First-principles data

Calculations on a neutral Zn atom interacting with a neutral Y atom in vacuum (lowest electronic state found, spin-unrestricted) with scalar-relativistic r2SCAN yield a 2M_S at R = 1.2 Å of 3, a 2M_S at R = 1.3 Å of 3, a 2M_S at R = 1.4 Å of 3, a 2M_S at R = 1.5 Å of 3, a 2M_S at R = 1.6 Å of 3 and a 2M_S at R = 1.8 Å of 3.

Calculations on w-ZnO:Be with Be at 50% of cation sites (stress-free, one quasi-random Zn24Be24O48 cell) with DFT-HSE06 (remark: not checked against measurements) yield a longitudinal sound velocity v_33^D of 6.15 km s⁻¹.

With RPBE//rev-vdW-DF2, we obtain for CH3C(CH3)NCHC adsorbed on the Si-terminated CoSi2(111) surface (remark: the same calculation in rev-vdW-DF2 missed its lab check) a formation energy referenced to gas-phase CH4, NH3 and H2 of 6.92 eV.

Calculations on a neutral Co atom interacting with a neutral Hg atom in vacuum (lowest electronic state found, spin-unrestricted) with scalar-relativistic r2SCAN yield a S² expectation value at an internuclear distance of 0.8 Å of 0.77, a S² expectation value at an internuclear distance of 0.9 Å of 0.82, a S² expectation value at an internuclear distance of 1 Å of 1.59, a S² expectation value at an internuclear distance of 1.1 Å of 2.07, a S² expectation value at an internuclear distance of 1.2 Å of 3.82 and a S² expectation value at an internuclear distance of 1.3 Å of 0.77.

With r2SCAN+rVV10, we obtain for the ligand transfer O* + SOCl2 → O-SOCl* + Cl*, which hands Cl to a top Ti atom (originally bonded to 5 O) on bare r-TiO2(110) (r = rutile) (1.15 nm² cell) (remark: sensitive to the slab's thickness) a Bader charge of the reacting Ti atom at the transition state of 2.34 e, a Bader charge of the reacting O atom at the transition state of -1.07 e, a Bader charge of the reacting S atom at the transition state of 1.82 e and a Bader charge of the reacting Cl atom at the transition state of -0.47 e.

With ωB97M-V//ωB97X-D3(BJ), we obtain for gaseous AsF2Br (name: bromodifluoroarsine) an As 4p character of the excess-electron orbital in the relaxed anion of 75 %, a F 2p character of the excess-electron orbital in the relaxed anion of 12 %, a Br 4p character of the excess-electron orbital in the relaxed anion of 11 % and a r_rms of the extra electron's orbital in the relaxed anion of 1.8 Å.

With DFT (LDA), we obtain for GaN (wurtzite), Li content 8.33% and Ta content 8.33% of cation sites (stress-free, one quasi-random Ga40Li4Ta4N48 cell) (remark: not checked against measurements) a static dielectric constant perpendicular to c at fixed strain of 11.08 and a static dielectric constant along c at fixed strain of 15.38.

With DFT (LDA), we obtain for w-GaN:La with La at 16.7% of cation sites (stress-free, one quasi-random Ga40La8N48 cell) (remark: not checked against measurements) a longitudinal sound velocity v_33^D of 6.79 km s⁻¹.